CsCl-type IrAl was studied in BLYP, where its density of states within about 0.4 eV of the Fermi level equals 0.370 states/eV per atom. Mg_Pd^{0} in Mg4PdAg2 [R-3m] (periodic cell with 28 atoms) was studied in GGA-PBEsol, where its density of states within about 0.4 eV of the Fermi level equals 0.322 states/eV per atom. Within SOGGA, Mo_Nb in WC-type NbN (5.56% Mo substitution) is found to have a density of states within about 0.4 eV of the Fermi level of 0.105 states/eV per atom. Within WC, a sheet of MoVS4 is found to have a density of states within about 0.4 eV of the Fermi level of 0.544 states/eV per atom.